First-principles data

vacancy–substitutional complex V_Se–Ti_W in a freestanding 2H-WSe2 sheet by r2SCAN+rVV10 → most stable charge with Fermi level in mid gap -1 e
free-standing 1T-SnS2 ML with CH in place of one S atom by dielectric-dependent range-separated hybrid r2SCAN (remark: a further charge may be stable; a charge is only barely stable) → most stable charge with Fermi level in mid gap -1 e, highest stable charge 2 e, lowest stable charge -1 e
N on S's site in free-standing monolayer MoS2 (2H) under 4% biaxial tension by r2SCAN+rVV10 → most stable charge with Fermi level in mid gap 0.00 e
Sb_Ge substitutional impurity in free-standing monolayer GeS with a puckered honeycomb lattice by HSE06 hybrid DFT → most stable charge with Fermi level in mid gap 1 e, highest stable charge 1 e, lowest stable charge -1 e
Sc-for-W substitution in a freestanding 2H-phase WS2 monolayer by HSE06 hybrid DFT (remark: a further charge may be stable) → most stable charge with Fermi level in mid gap -1 e, highest stable charge 0.00 e, lowest stable charge -2 e
in-layer Se interstitial defect in free-standing ML 2H-MoSe2 by dielectric-dependent range-separated hybrid r2SCAN → most stable charge with Fermi level in mid gap 0.00 e, highest stable charge 2 e, lowest stable charge -1 e
Hf-for-Te substitution in a freestanding 2H-phase MoTe2 monolayer by dielectric-dependent range-separated hybrid r2SCAN → most stable charge with Fermi level in mid gap 0.00 e, highest stable charge 1 e, lowest stable charge -1 e
Cl_P in single-layer phosphorene without substrate by rev-vdW-DF2 → most stable charge with Fermi level in mid gap 0.00 e